hydroxylated (-111) surface of monoclinic HfO<sub>2</sub> with 2.3 terminal and 2.3 bridging OH groups per nm², surface O atom (bonded to 3 Hf, and to Mo of the adsorbate; 1.1 Å below the adsorbate-free surface's top heavy atom) beside the adsorbed product of the step O-MoCl4* + H2O → O-MoCl3(OH)* + HCl (earlier: MoCl5 binds at O-H and loses Cl as HCl), surface coverage 0.76 nm⁻² by r2SCAN+rVV10 (remark: the product may have lower forms) => distance from O to its nearest bonded Hf neighbour 2.24 Å, largest bond length d(O–Hf) 2.43 Å, bond length between surface O and adsorbate Mo 2.05 Å